Computed values

Crystal	Symmetry	Method	Magnetic moment [μB per atom]
CoNiCu	I4mm	PBEsol+SOC	0.7